Simulation summary

According to DFT-r2SCAN, a (0 0 1) slab of Al1 Ga1 Mo1 (I41md, no. 109) has a H2 adsorption energy ΔE_ads in the molecular state from r2SCAN of -0.67 eV.